Calculated properties

Task: estimate the r2SCAN result for Sc2CuAl (space group Amm2).
Answer: resistivity–mean free path product along the worst axis 25.2 ×10⁻¹⁶ Ω m² and spin polarization P of the electric current -9 %

Q: What does r2SCAN give for Gd3CoNi (space group C2/m)?
A: The electric field gradient V<sub>zz</sub> at Co is 3.87 ×10²¹ V/m², the electric field gradient asymmetry η at the cobalt nucleus is 0.56, the modulus of the cobalt nuclear quadrupole coupling e²Qq/h is 39.3 MHz, the highest nuclear quadrupole resonance frequency of cobalt is 8.14 MHz, the electric field gradient V<sub>zz</sub> at Ni is -3.24 ×10²¹ V/m² and the electric field gradient asymmetry η at the nickel nucleus is 0.35.

Q: What does r2SCAN give for tetragonal Ti<sub>2</sub>NbAs<sub>2</sub> (space group P4/mbm, No. 127)?
A: The free-carrier plasma energy without interband screening is 3.61 eV, the lowest of the three principal unscreened plasma energies is 2.82 eV, the energy of the lowest-lying plasmon is 20.06 eV, the solar energy absorption of an opaque layer is 43 %, the visible light transmission (VLT) through a 10 nm film is 27 % and the spectral extent of optical hyperbolicity is 0.00 eV.

Task: estimate the r²SCAN+U result for monoclinic FeNbO<sub>3</sub>F (space group P2<sub>1</sub>/m, No. 11).
Answer: stiffness matrix element C<sub>11</sub> 179 GPa, stiffness matrix element C<sub>12</sub> 60.3 GPa, stiffness matrix element C<sub>13</sub> 74.5 GPa, stiffness matrix element C<sub>22</sub> 238 GPa, stiffness matrix element C<sub>23</sub> 101 GPa and stiffness matrix element C<sub>33</sub> 283 GPa